Computed values

DFT (PBEsol) gives MgZnPF in P-6m2 a volume of 17 Å³ per atom.